DFT results

At the r2SCAN+rVV10 with HSE06 band edges level, ThP(100)/Ba5Sb4(100) (remark: this method failed a lab check: a barrier's change between two metals on one substrate) shows a Schottky barrier to the conduction band of 0.105 eV and a Schottky barrier to the valence band of 0.609 eV. At the r2SCAN+rVV10 with HSE06 band edges level, MoSi2(001)/AlSb(110) (remark: this method failed a lab check: a barrier's change between two metals on one substrate) shows a Schottky barrier to the conduction band of 1.18 eV and a Schottky barrier to the valence band of 0.371 eV. At the r2SCAN+rVV10 with HSE06 band edges level, V2C(111)/MgO(100) (remark: this method failed a lab check: a barrier's change between two metals on one substrate) shows a Schottky barrier to the conduction band of 2.32 eV and a Schottky barrier to the valence band of 4.38 eV. According to r2SCAN+rVV10 with HSE06 band edges, Fm-3m Al(111) on I41/a CaZnF4(112) (remark: this method failed a lab check: a barrier's change between two metals on one substrate) has a Schottky barrier to the conduction band of 1.41 eV and a Schottky barrier to the valence band of 6.41 eV. At the r2SCAN+rVV10 with HSE06 band edges level, Ir(001) on CaSnO3(001) (orthorhombic perovskite structure) shows a Schottky barrier to the conduction band of 0.940 eV. At the r2SCAN+rVV10 with HSE06 band edges level, Fm-3m Ag(100) on Pnma YF3(010) (remark: this method failed a lab check: a barrier's change between two metals on one substrate) shows a Schottky barrier to the conduction band of 3.46 eV and a Schottky barrier to the valence band of 6.86 eV. At the r2SCAN+rVV10 with HSE06 band edges level, P4/mmm TiAl(110) on Fm-3m MgO(100) (remark: this method failed a lab check: a barrier's change between two metals on one substrate) shows a Schottky barrier to the conduction band of 2.79 eV and a Schottky barrier to the valence band of 3.90 eV. According to r2SCAN+rVV10 with HSE06 band edges, Cr(110) on HfO2(110) (polar orthorhombic hafnia structure) has a Schottky barrier to the conduction band of 1.86 eV.